Computed values

Q: What does r2SCAN+rVV10 shifted to the HSE06 gap give for triclinic C20H14N4 (P-1)?
A: The 589 nm refractive index along an indicatrix axis inclined at 40° to a is 1.69, the refractive index for 589 nm light polarised at an angle of 38° to the b-axis is 2.22 and the 589 nm refractive index for polarization 20° off the c-axis is 2.32.

Task: estimate the r2SCAN+rVV10 shifted to the HSE06 gap result for rhombohedral Cu2TeCl6 (R-3).
Answer: ordinary index no at 589 nm (E ⊥ c) 2.77 and nc(589 nm) 2.37